HISS run on intermetallic TiTaMo2Co12 (space group P-6m2, No. 187), neutral titanium-on-molybdenum antisite defect, 48-atom cell finished: mean density of states in a window of roughly ±0.4 eV centred on EF = 0.310 states/eV per atom
GGA-PBEsol run on Zr5Ti3N4 (zirconium titanium nitride) (space group Pmm2, No. 25), neutral oxygen interstitial defect, 36-atom cell finished: mean density of states in a window of roughly ±0.4 eV centred on EF = 0.522 states/eV per atom
DFT-LDA run on intermetallic Au6Sn3Bi (space group Cmc2_1, No. 36) finished: mean density of states in a window of roughly ±0.4 eV centred on EF = 0.344 states/eV per atom
HSEsol run on intermetallic Pd3Au8 (space group C2/m, No. 12), neutral gold interstitial, 33-atom cell finished: mean density of states in a window of roughly ±0.4 eV centred on EF = 0.238 states/eV per atom
GGA-PBEsol run on In1 N2 S1 Ti4 (space group P-6m2, No. 187), cadmium-on-indium substitution, 1 in 4 finished: mean density of states in a window of roughly ±0.4 eV centred on EF = 0.466 states/eV per atom
GGA-PBEsol run on intermetallic PdSn5 (space group Fmmm, No. 69), gallium-on-tin substitution (site 1 of 3), 1 in 20 finished: mean density of states in a window of roughly ±0.4 eV centred on EF = 0.432 states/eV per atom
rev-vdW-DF2 run on Al2 N1 P1 (space group P-4m2, No. 115), neutral phosphorus interstitial, 32-atom cell (remark: doubtful: the average over energy may be far from the value at the Fermi level itself, and can even change the other way) finished: mean density of states in a window of roughly ±0.4 eV centred on EF = 0.111 states/eV per atom
HSE06 hybrid DFT run on AuAg3 (space group I4/mmm), Hg substituting for Au, 1 in 8 finished: mean density of states in a window of roughly ±0.4 eV centred on EF = 0.234 states/eV per atom
GGA-PBEsol run on intermetallic Sc3Co8Sn (space group P3m1, No. 156), ruthenium-on-cobalt substitution (site 1 of 4), 1 in 24 finished: mean density of states in a window of roughly ±0.4 eV centred on EF = 1.207 states/eV per atom, spin polarisation of the electronic states near the Fermi level = -32.05 %, net μ_spin per cell = 18.51 μB, maximum site-projected spin moment = 1.033 μB
GGA-PBEsol run on Au2 In3 P2 Sb3 (space group C2/m, No. 12) finished: mean density of states in a window of roughly ±0.4 eV centred on EF = 0.460 states/eV per atom
GGA-PBEsol run on Hf3VO8 (space group C2/m), F substituting for O (site 3 of 3), 1 in 32 finished: mean density of states in a window of roughly ±0.4 eV centred on EF = 0.297 states/eV per atom, spin polarisation of the electronic states near the Fermi level = 99.45 %, net μ_spin per cell = 5 μB, maximum site-projected spin moment = 1.123 μB
HSE12 run on intermetallic LaZn4 (space group Cmcm, No. 63) finished: mean density of states in a window of roughly ±0.4 eV centred on EF = 0.429 states/eV per atom